First-principles data

HSE06//r2SCAN+rVV10 gives the removal of one surface atom as SiCl2(g) on Si(111) terminated with 1 ML H (one per top Si atom) and loaded with 1.7 HCl/nm² (A = 1.15 nm² per surface cell) (remark: not checked against measurements; a rebuilt layer, which a real surface needn't reach; an upper bound) a removal energy (at the easiest site found, with any ligands taken from the surface) of 4.35 eV. rev-vdW-DF2//r2SCAN+rVV10 gives the removal of one surface atom as Ni(g) on N/NiAl(110) with 1.1 N atoms nm⁻² adsorbed on the originally clean surface (A = 0.92 nm² per surface cell) (remark: not checked against measurements; an upper bound) a removal energy (at the easiest site found, with any ligands taken from the surface) of 5.54 eV. HSE06//r2SCAN+rVV10 predicts that the removal of one surface atom as SiF(g) on 4H-SiC(0001), with one H on each top Si atom, after replacing 1.0 H per nm² by F (0.98 nm² cell) (remark: not checked against measurements; an upper bound; on the hexagonally stacked one of this polytype's two terraces) has a removal energy (at the easiest site found, with any ligands taken from the surface) of 9.63 eV. RPBE//r2SCAN+rVV10 gives the removal of one surface atom as HfBr4(g) on hydroxylated m-HfO2(001) (7.6 bridging OH nm⁻²) after exchange of 7.6 OH nm⁻² for Br (A = 1.05 nm² per surface cell) (remark: not checked against measurements; an upper bound) a removal energy (at the easiest site found, with any ligands taken from the surface) of -1.99 eV. HSE06//r2SCAN+rVV10 predicts that the removal of one surface atom as GeCl(g) on HCl adsorbed on clean Ge(100)-p(2×2) with tilted dimers, 0.8 molecules nm⁻² (A = 1.28 nm² per surface cell) (remark: not checked against measurements; an upper bound) has a removal energy (at the easiest site found, with any ligands taken from the surface) of 4.47 eV. r2SCAN+rVV10 predicts that the removal of one surface atom as GeH2(g) on Si0.5Ge0.5(100)-(2×1) with one H per dimer atom, at an adsorbed HCl amount of 2.4 nm⁻² (A = 1.23 nm² per surface cell) (remark: not checked against measurements; a rebuilt layer, which a real surface needn't reach; an upper bound; one random arrangement of the alloy) has a removal energy (at the easiest site found, with any ligands taken from the surface) of 3.06 eV. HSE06//r2SCAN+rVV10 gives the removal of one surface atom as InCl(g) on initially bare InP(110), after adsorbing 1.4 Cl per nm² (1.47 nm² cell) (remark: not checked against measurements; an upper bound) a removal energy (at the easiest site found, with any ligands taken from the surface) of 2.42 eV. r2SCAN+rVV10 predicts that the removal of one surface atom as ZrF4(g) on hydroxylated monoclinic ZrO2(-111) with 4.5 μ-OH per nm², after adsorbing 3.0 HF/nm² (A = 1.33 nm² per surface cell) (remark: not checked against measurements; a rebuilt layer, which a real surface needn't reach; an upper bound) has a removal energy (at the easiest site found, with any ligands taken from the surface) of 7.74 eV. r2SCAN+rVV10 predicts that the removal of one surface atom as MgCl2(g) on hydroxylated MgO(111) with 13.1 of its 13.1 bridging OH groups per nm² replaced by Cl (A = 0.92 nm² per surface cell) (remark: not checked against measurements; a rebuilt layer, which a real surface needn't reach; an upper bound) has a removal energy (at the easiest site found, with any ligands taken from the surface) of 3.03 eV. rev-vdW-DF2//r2SCAN+rVV10 predicts that the removal of one surface atom as ZnF2(g) on (10-10) surface of wurtzite ZnO with 8.9 HF per nm² adsorbed on the bare surface (A = 1.34 nm² per surface cell) (remark: not checked against measurements; a rebuilt layer, which a real surface needn't reach; an upper bound) has a removal energy (at the easiest site found, with any ligands taken from the surface) of 2.54 eV. rev-vdW-DF2//r2SCAN+rVV10 predicts that the removal of one surface atom as GaF3(g) on initially bare GaAs(110) surface at HF coverage of 4.4 nm⁻² (A = 1.35 nm² per surface cell) (remark: not checked against measurements; an upper bound) has a removal energy (at the easiest site found, with any ligands taken from the surface) of 3.06 eV. rev-vdW-DF2//r2SCAN+rVV10 gives the removal of one surface atom as AlF3(g) on rearranged model of F-containing a-Al2O3 with O replaced at an areal density of 2.7 nm⁻² by 2 F per O (A = 1.11 nm² per surface cell) (remark: not checked against measurements; an upper bound; one patch of a glass that a learned potential made) a removal energy (at the easiest site found, with any ligands taken from the surface) of 2.49 eV.